Simulation summary

Q: What does GGA-PBEsol give for a neutral Sc vacancy (V<sub>Sc</sub>) (next to 2 P, 1 S and 3 Se) in Sc<sub>4</sub>PSe<sub>2</sub>S in P2/m (32 atoms per supercell, pure elements as reference)?
A: The formation energy is 2.33 eV.

Task: estimate the r²SCAN result for a neutral Sb vacancy (V<sub>Sb</sub>) in ordered In<sub>0.8</sub>Ga<sub>0.2</sub>P<sub>0.6</sub>Sb<sub>0.4</sub> in I-4m2 (30 atoms per supercell, pure elements as reference).
Answer: formation energy 1.82 eV

Task: estimate the HSE result for a neutral Ag-on-Rh antisite in Rh2AgSe4 in I41/amd (28-atom cell, from the pure elements) (remark: doubtful: it includes the strain energy of another functional's geometry).
Answer: formation energy 2.54 eV

Task: estimate the r²SCAN result for a neutral Kr interstitial (Kr<sub>i</sub>) in Bi<sub>2</sub>InSe<sub>4</sub>I in C2/m (24 atoms per supercell, pure elements as reference).
Answer: formation energy 2.03 eV

Task: estimate the r²SCAN result for a neutral Ag vacancy in Sr5Pd2Ag in Fmmm (32-atom cell, from the pure elements).
Answer: formation energy 0.89 eV

Q: What does PET-MAD-S 1.6 (machine-learned potential) give for a neutral Ti-on-Sb antisite defect (Ti<sub>Sb</sub>) in Ti<sub>4</sub>N<sub>2</sub>PSb in P-6m2 (32 atoms per supercell, pure elements as reference)?
A: The formation energy is 0.22 eV.

Q: What does GGA-PBEsol give for a neutral La vacancy (V<sub>La</sub>) in La<sub>2</sub>PtAl<sub>3</sub> in R-3m (24 atoms per supercell, pure elements as reference)?
A: The formation energy is 2.49 eV.

Q: What does HSE give for a neutral In-on-Cr antisite defect (In<sub>Cr</sub>) in AuInCr<sub>4</sub>S<sub>8</sub> in F-43m (28 atoms per supercell, pure elements as reference) (remark: doubtful: it includes the strain energy of another functional's geometry)?
A: The formation energy is 1.41 eV.